Q: What does r²SCAN give for CaCu6Si2 [P4/mmm]?
A: The volume is 14 Å³ per atom.

Q: What does r²SCAN give for Zr3V3C [Fd-3m]?
A: The density is 6.26 g/cm³, the energy above competing phases is 87 meV/atom, the cohesive energy is 5.76 eV/atom and the states at Fermi level is 0.82 per eV per atom.

Task: estimate the QSGW with the vertex result for BiScO4 [P2/c].
Answer: band gap by QSGW with the vertex 3.28 eV and least direct gap by QSGW with the vertex 3.33 eV

Q: What does r²SCAN give for Lu8CuGe3O20 [P1]?
A: The formation energy is -2.9 eV per atom.